First-principles data

harmonic transition-state theory on rev-vdW-DF2 run on NH3(ads) → NH2(ads) + H(ads) on Ru(10-15) at a C2H5 precoverage of 5.9 nm⁻², in-plane cell area 1.35 nm² (remark: this method missed its lab check on clean surfaces' barriers; the layer has a lower arrangement that the search missed; the layer rearranges into a higher form than its reference, and a lower one may exist; the search may have missed a lower arrangement of the layer) finished: log10 of the forward rate constant in s⁻¹ (200 °C) = 5.3, log10 of the forward rate constant in s⁻¹ (300 °C) = 6.6, log10 of the forward rate constant in s⁻¹ (400 °C) = 7.5